First-principles data

DFT-r2SCAN run on CoSi2 in Fm-3m, Ag migration by the vacancy mechanism, on Si's site, paired with a vacancy of Si (remark: not checked against measurements; a structure wasn't relaxed in its final electronic state; the host rearranges differently round the pair and the lone vacancy) finished: binding energy of the solute–vacancy pair (positive values mean binding) = 0.95 eV